Computed values

| crystal | symmetry | theory | remark | result |
|---|---|---|---|---|
| Al1 Ga1 P2 | P4̄m2 | r2SCAN+SOC | - | thermopower of the undoped material at 900 K assuming DOS-proportional scattering -352 μV/K |
| As4 Be1 Mg1 Si2 | I4̄ | HSE06+SOC | - | thermopower of the undoped material at 900 K assuming DOS-proportional scattering -622 μV/K |
| F3 In2 | C2/m | HSE06+SOC | - | thermopower of the undoped material at 900 K assuming DOS-proportional scattering -604 μV/K |
| Au1 Sn1 Y1 | P6₃mc | HSE06+SOC | - | thermopower of the undoped material at room temperature assuming DOS-proportional scattering 61 μV/K; thermopower of the undoped material at 600 K assuming DOS-proportional scattering 94 μV/K; thermopower of the undoped material at 900 K assuming DOS-proportional scattering 80 μV/K |
| CaZnGe | P63/mmc | HSE06+SOC | - | thermopower of the undoped material at room temperature assuming DOS-proportional scattering 92 μV/K; thermopower of the undoped material at 600 K assuming DOS-proportional scattering 72 μV/K; thermopower of the undoped material at 900 K assuming DOS-proportional scattering 64 μV/K |
| β-SrSi₂ | - | HSE06+SOC | - | thermopower of the undoped material at room temperature assuming DOS-proportional scattering -4 μV/K; thermopower of the undoped material at 600 K assuming DOS-proportional scattering -8 μV/K; thermopower of the undoped material at 900 K assuming DOS-proportional scattering -12 μV/K |
| chalcopyrite BeGeP₂ | - | HSE06+SOC | - | thermopower of the undoped material at 900 K assuming DOS-proportional scattering -125 μV/K |
| Al1 In3 P4 | P4̄3m | r2SCAN+SOC | - | thermopower of the undoped material at 900 K assuming DOS-proportional scattering -891 μV/K |
| Ba1 Mg2 Pb2 | P4/nmm | r2SCAN+SOC | The undoped crystal's own electrons and holes change the coefficient by 10 μV/K or more up to 10²¹ per cm³ at 300 K, up to 10²¹ at 600 K and up to 10²¹ at 900 K, and the second set's often at heavier doping and lower temperature too. Those values, of which some even have their sign reversed, hang on the overlap, and on giving electrons and holes the same relaxation time. r2SCAN can close a real gap. HSE06 gives these bands no gap | thermopower of the undoped material at room temperature assuming DOS-proportional scattering -39 μV/K; thermopower of the undoped material at 600 K assuming DOS-proportional scattering -58 μV/K; thermopower of the undoped material at 900 K assuming DOS-proportional scattering -70 μV/K |
| BaRu2Ge2 | Fddd | r2SCAN+SOC | The undoped crystal's own electrons and holes change the coefficient by 10 μV/K or more up to 10²¹ per cm³ at 300 K, up to 10²¹ at 600 K and up to 10²¹ at 900 K, and the second set's often at heavier doping and lower temperature too. Those values hang on the overlap, and on giving electrons and holes the same relaxation time. HSE06 gives these bands no gap | thermopower of the undoped material at room temperature assuming DOS-proportional scattering -5 μV/K; thermopower of the undoped material at 600 K assuming DOS-proportional scattering -9 μV/K; thermopower of the undoped material at 900 K assuming DOS-proportional scattering -6 μV/K |
| Fe1 Nb1 P1 | Pnma | r2SCAN+SOC | The undoped crystal's own electrons and holes change the coefficient by 10 μV/K or more up to 10²¹ per cm³ at 300 K, up to 10²¹ at 600 K and up to 10²¹ at 900 K, and the second set's often at heavier doping and lower temperature too. Those values, of which some even have their sign reversed, hang on the overlap, and on giving electrons and holes the same relaxation time. r2SCAN can close a real gap | thermopower of the undoped material at room temperature assuming DOS-proportional scattering -1 μV/K; thermopower of the undoped material at 600 K assuming DOS-proportional scattering -2 μV/K; thermopower of the undoped material at 900 K assuming DOS-proportional scattering 0 μV/K |
| Ca4SnS5 | I4 | r2SCAN+SOC | - | thermopower of the undoped material at 900 K assuming DOS-proportional scattering -34 μV/K |
| Br1 Cl1 | Cmcm | r2SCAN+SOC | - | thermopower of the undoped material at 900 K assuming DOS-proportional scattering 475 μV/K |
| tetragonal BiOI | P4/nmm | r2SCAN+SOC | - | thermopower of the undoped material at 900 K assuming DOS-proportional scattering -837 μV/K |
| SrGaSn | P63/mmc | HSE06+SOC | - | thermopower of the undoped material at room temperature assuming DOS-proportional scattering 26 μV/K; thermopower of the undoped material at 600 K assuming DOS-proportional scattering 31 μV/K; thermopower of the undoped material at 900 K assuming DOS-proportional scattering 26 μV/K |
| In4 Se3 | Pnnm | HSE06+SOC | - | thermopower of the undoped material at room temperature assuming DOS-proportional scattering -698 μV/K; thermopower of the undoped material at 600 K assuming DOS-proportional scattering -394 μV/K; thermopower of the undoped material at 900 K assuming DOS-proportional scattering -302 μV/K |